Mg3ZnO4 [R-3m, rhombohedral], under biaxial strain of -0.75% in the (10-10) plane by PET-OMat-S+D3(BJ) (machine-learned potential) → mean atomic volume 9.4 A^3/atom
MgZn4O5 [R3m, rhombohedral], under biaxial strain of -0.5% in the (0001) plane by SevenNet-0 (machine-learned potential) → mean atomic volume 12.3 A^3/atom
SrTiPt2Ga2 [Imm2, orthorhombic], at 2 GPa by PET-OMAD-S (machine-learned potential) → mean atomic volume 18.6 A^3/atom
Nb2Mo2CN3 [P2/m], -1% uniaxial strain along [010] by SevenNet-0 (machine-learned potential) → mean atomic volume 10.7 A^3/atom